{"formula": "decomposition of SiH₂Cl₂* to SiH₂Cl* + Cl* over silicon-terminated tetragonal WSi₂(112) with preadsorbed oxygen (12.9 atoms/nm²)", "case": "periodic surface cell of 1.24 square nanometres", "xc": "harmonic transition-state theory on optB88-vdW//rev-vdW-DF2", "remark": "the same calculation in rev-vdW-DF2 missed its lab check on clean surfaces' barriers; the surface itself rearranges; the barrier may be too high, as the path starts above the reactants' lowest state; the layer rearranges into a higher form than its reference, and a lower one may exist; may include a further rebuilding of the surface", "log10 of the forward rate constant in s⁻¹ (200 °C)": -16.8, "log10 of the forward rate constant in s⁻¹ (300 °C)": -11.8, "log10 of the forward rate constant in s⁻¹ (400 °C)": -8.3, "log10 of the backward rate constant in s⁻¹ (300 °C, per site at unit coverages)": -14.5}
{"formula": "H-terminated Si(100)-(2×1) (initially one H per dimer atom) with 6.8 H atoms per nm² replaced by Br", "case": "recoil ejection of SiBr from the surface, SiBr with 3 Si-Si bonds to the surface given a translational kick straight out along the normal, its Si starting 2.10 Å under the highest atom, in a 1.18 nm² cell at 0 K", "xc": "r2SCAN+rVV10 on r2SCAN geometries", "remark": "the same calculation in r2SCAN missed its lab check on differences between elements' cohesive energies", "frozen-atom removal energy (to take neutral SiBr far away with every atom frozen) [eV]": 6.47}
{"formula": "reaction Mo((CH3)3CN)2Cl2* + B* → Mo((CH3)3CN)2Cl* + BCl* on Mo(110) precovered with 24.0 B per nm²", "case": "periodic surface cell of 1.75 square nanometres", "xc": "rev-vdW-DF2", "remark": "this method missed its lab check on clean surfaces' barriers; an adsorbed state may be short-lived; the barrier may be far too high, as the path may not begin at the reactant's lowest pose; the search may have missed a lower arrangement of the layer", "activation barrier from the separately adsorbed reactants [eV]": 3.08}
{"formula": "aqueous F⁻ etching step breaking the Si-O bond of SiH(CH₃)₂-OSiH₃ (silylated oxide or low-k film cluster model)", "case": "explicit solvation by 3 further H2O, 1 mol dm⁻³ etchant, by an associative mechanism", "xc": "PBE0-D3(BJ)/SMD//B3LYP-D4", "remark": "this method missed its lab check", "Gibbs energy barrier at 25 °C (largest rise from the reactants or any minimum reached first) [kJ/mol]": 71.8, "log10 of the Eyring rate per bond in s⁻¹ (25 °C, 1 mol/L of etchant)": 0.2}